Crystal & Symmetry & System & Theory & Remark & Result \\
\hline
4H-SiC & P6_3mc & Y dopant on a Si site, quasi-cubic Si site, spin moment 0 μB in charge state +1 and 1 μB in charge state 0 & HISS & the spin is unsure; may be a broken-symmetry spin state & ΔQ in the one-dimensional configuration coordinate diagram (+1/0) 1.57 amu^½ Å; largest atom displacement on changing charge state, +1/0 0.15 Å \\
baddeleyite-type HfO2 & - & defect pair of a H interstitial and a W dopant on a Hf site, total spin moment of 1 μB in the +2 charge state and 2 μB in the +1 charge state, with a metastable structure in the +1 charge state & HISS & the pair isn't bound at some charges & ΔQ in the one-dimensional configuration coordinate diagram (+2/+1) 1.67 amu^½ Å; largest atom displacement on changing charge state, +2/+1 0.11 Å \\
wurtzite GaN & P63mc & B on Ga's site next to a vacancy of N, net spin 1 μB at charge +2 and 0 μB at charge +1, in a metastable form at charge +1 & HISS & one charge is never the lowest (negative U) & ΔQ in the one-dimensional configuration coordinate diagram (+2/+1) 3.89 amu^½ Å; largest atom displacement on changing charge state, +2/+1 0.29 Å \\
beta-Si3N4 & - & defect pair of a Mg dopant on a Si site and a Hf dopant on a Si site, net spin moment: 0 μB for charge 0, 1 μB for charge -1 & HSE & - & ΔQ in the one-dimensional configuration coordinate diagram (0/-1) 4.45 amu^½ Å; largest atom displacement on changing charge state, 0/-1 0.88 Å \\
corundum (Al2O3) & - & Bi dopant on an Al site, net spin moment: 0 μB for charge +2, 1 μB for charge +1 & DD-r2SCAN & - & ΔQ in the one-dimensional configuration coordinate diagram (+2/+1) 2.63 amu^½ Å; largest atom displacement on changing charge state, +2/+1 0.16 Å \\